Computed values

Task: estimate the PBEsol+DMFT result for the hafnium zirconium molybdenum selenide HfZrMoSe6 in P312.
Answer: computed energy gap 0.00 eV

Task: estimate the DFT (r2SCAN) result for Fe5CoNi2 in I4/mmm (+1% biaxial strain in the (001) plane).
Answer: computed energy gap 0.00 eV

Q: What does DFT (r2SCAN) give for Hg5S2Te3 in I-4m2?
A: The computed energy gap is 0.00 eV.

Task: estimate the hybrid DFT (HSE06) result for GaAl2B2P5 in R3m (using the GaAl2B2As5 cell parameters).
Answer: computed energy gap 1.57 eV

Q: What does sX-LDA give for wurtzite cadmium monosulfide in P6_3mc (strained +1.5% in shear between [0001] and [11-20])?
A: The computed energy gap is 1.75 eV.
As measured, unstrained CdS (hexagonal, P63mc) has a band gap of 2.42 eV.

Task: estimate the sX-LDA result for Zn2Hg2SeTe3 in Cm.
Answer: computed energy gap 0.20 eV

Task: estimate the r2SCAN+rVV10 result for the tin telluride Sn2Te3 in R-3m (biaxially strained by +3% in the (0001) plane, cell otherwise fixed) (remark: doubtful: it relaxed to a cell whose proportions differ from the given one's by over 8%).
Answer: computed energy gap 0.00 eV

Task: estimate the v2-sregTM result for the Mn-Au-Ag compound MnAu2Ag6 in P-1.
Answer: computed energy gap 0.00 eV